Calculated properties

| crystal | functional | remark | thermochemical threshold at 0 K [eV] |
|---|---|---|---|
| gas-phase ion-pair formation e⁻ + SbCl2(OEt) → SbCl2⁻ + OEt⁺ (rearranged) + e⁻ | B2GP-PLYP-D3(BJ)//ωB97X-D3(BJ) | not checked against measurements; a ground state's spin is unsure | 7.64 |